amorphous indium gallium oxide with an atomic In:Ga ratio of 1:1, In atom (bonded to 6 O at 2.06 to 2.30 Å), sample 2, generated by quenching, no defect introduced
functional: HSE06 on r²SCAN geometries
remark: such values missed their lab check, which had only other elements; a learned potential made the glass
quadrupole coupling C_Q of ¹¹⁵In: -215 MHz

amorphous-phase InGaZnO4, In atom (bonded to 6 O; to 5 O without the defect; 2.73 Å from the defect) at interstitial H (charge -1; as a hydroxyl; nearest metals Zn at 2.6 Å, Zn at 2.7 Å, In at 2.7 Å, Ga at 3.1 Å and Ga at 3.3 Å)
functional: LAK on r²SCAN geometries
remark: such values missed their lab check, which had only other elements; a learned potential made the glass; metals trap two of the electrons, and in HSE06 such forms are almost never as stable as charge +1; includes a lasting rearrangement of the glass
quadrupole coupling C_Q of ¹¹⁵In: 136 MHz

amorphous InGaZnO_x (In/Ga/Zn molar ratio 10/1/1), In atom (bonded to 6 O at 2.12 to 2.41 Å), sample 3, generated by quenching, no defect introduced
functional: r²SCAN
remark: such values missed their lab check, which had only other elements; a learned potential made the glass
quadrupole coupling C_Q of ¹¹⁵In: -227 MHz
field-gradient asymmetry η: 0.59

amorphous-phase In2O3, In atom (bonded to 6 O; 3.24 Å from the defect) at interstitial H (charge -1; as a hydroxyl; nearest metals In at 2.6 Å, In at 2.7 Å, In at 3.0 Å, In at 3.2 Å and In at 3.2 Å)
functional: LAK on r²SCAN geometries
remark: such values missed their lab check, which had only other elements; a learned potential made the glass; it may ionize in a larger cell; metals trap two of the electrons, and in HSE06 such forms are almost never as stable as charge +1; includes a lasting rearrangement of the glass
quadrupole coupling C_Q of ¹¹⁵In: 123 MHz

amorphous InGaZnO_x (In/Ga/Zn molar ratio 2/1/1), In atom (with a share of the trapped electrons; neighbours O at 2.12, 2.19, 2.26 and 2.32 Å; nearest metal Ga at 2.67 Å; 1.79 Å from the defect) at an O vacancy (charge 0; the missing O was bonded to 3 In and 1 Ga; nearest metals In at 1.8 Å, Ga at 1.9 Å, In at 2.6 Å, In at 3.4 Å and In at 3.6 Å)
functional: LAK on r²SCAN geometries
remark: such values missed their lab check, which had only other elements; a learned potential made the glass
quadrupole coupling C_Q of ¹¹⁵In: 318 MHz
field-gradient asymmetry η: 0.73

amorphous InGaZnO_x (In/Ga/Zn molar ratio 3/1/2), In atom (bonded to 5 O; to 6 O without the defect; 2.35 Å from the defect) at an O vacancy (charge 0; the missing O was bonded to 2 In and 1 Ga; nearest metals In at 1.7 Å, In at 2.3 Å, Ga at 2.4 Å, Ga at 3.1 Å and Zn at 3.5 Å)
functional: r²SCAN
remark: such values missed their lab check, which had only other elements; a learned potential made the glass; it may ionize in a larger cell
quadrupole coupling C_Q of ¹¹⁵In: -268 MHz
field-gradient asymmetry η: 0.53

amorphous InGaZnO_x (In/Ga/Zn molar ratio 4/2/3), In atom (bonded to 6 O; 2.44 Å from the defect) at interstitial H (charge -1; as a hydroxyl; nearest metals In at 2.4 Å, In at 2.5 Å, Ga at 2.9 Å, Ga at 2.9 Å and In at 3.1 Å)
functional: LAK on r²SCAN geometries
remark: such values missed their lab check, which had only other elements; a learned potential made the glass; it may ionize in a larger cell; metals trap two of the electrons, and in HSE06 such forms are almost never as stable as charge +1; includes a lasting rearrangement of the glass
quadrupole coupling C_Q of ¹¹⁵In: 258 MHz

amorphous InGaZnO_x (In/Ga/Zn molar ratio 5/1/3), In atom (bonded to 6 O; 2.58 Å from the defect) at an O vacancy (charge 0; the missing O was bonded to 4 In; nearest metals In at 1.7 Å, In at 1.9 Å, In at 2.1 Å, In at 2.6 Å and Zn at 3.2 Å)
functional: HSE06 on r²SCAN geometries
remark: such values missed their lab check, which had only other elements; a learned potential made the glass; it may ionize in a larger cell
quadrupole coupling C_Q of ¹¹⁵In: 168 MHz